HSE predicts that Na2NbOF5 (space group Cm, no. 8) has a calculated Eg^dir of 6.31 eV and a calculated band gap with SOC of 6.30 eV.
HSE predicts that Sc2Ir2O7 (space group Fd-3m, no. 227) has a calculated Eg^dir of 1.00 eV.
HSE gives Rb2Ce2CdSe6 (space group C2/m, no. 12) a calculated Eg^dir of 1.95 eV and a calculated band gap with SOC of 1.81 eV.
HSE predicts that C3H5N (space group Pnma) has a calculated Eg^dir of 7.66 eV and a calculated band gap with SOC of 7.66 eV.
HSE predicts that Ag2SeF6 (space group C2/m, no. 12) has a calculated Eg^dir of 4.55 eV and a calculated band gap with SOC of 3.87 eV.
r2SCAN+U predicts that Cs3BaMn2F9 (space group P-3m1, no. 164) has a calculated Eg^dir of 4.61 eV.
HSE gives Sr3OsN3 (space group P63/m) a calculated Eg^dir of 0.34 eV.
HSE predicts that SmTbS3 (space group Pnma, no. 62) (remark: 4f levels left out) has a calculated Eg^dir of 1.50 eV.